Calculations on L10 MnPd [P4/mmm] with GGA-PBEsol yield a plasma energy of the carriers of each spin of 1.7 eV, a Fermi-level DOS for each spin direction of 0.085 per eV per atom, an electron–phonon coupling constant λ for each spin channel of 0.048 and a λ_tr (each spin) of 0.065.
With PBEsol with spin–orbit coupling, we obtain for orthorhombic TaW [Cmmm] a plasma frequency along the a axis of 7.7 eV, a plasma frequency along the b axis of 7.8 eV and a plasma frequency ω_p along c of 7.5 eV.